DFT results

DFT (PBEsol) run on perovskite PbTiO3 with 2 Zr for Ti in 8 formula units, one quasi-random cell, stress-free (remark: not checked against measurements; functionals give different forms of the perovskite cell) finished: energy of formation from the perovskites, 0.75 PbTiO₃ + 0.25 PbZrO₃ = 28.4 meV per formula unit